First-principles data

formula & case & functional & remark & log10 of the forward rate constant from the adsorbed state (s⁻¹) at 250 °C \\
\hline
amorphous HfO2 with 6.7 OH per nm² & reaction SiMe3(NEt2) → SiMe3* + NEt2* (with one of the surface's OH pulled off it and onto the Si, so that the unit has no bond to the surface; SiMe3(NEt2) = (diethylamino)trimethylsilane), 1.19 nm² cell, gas at 10 Pa & transition-state theory on optB88-vdW//r²SCAN+rVV10 & r2SCAN+rVV10 missed its lab check on sticking probabilities; one patch of a glass that a learned potential made; with estimated vibrations & -5.7 \\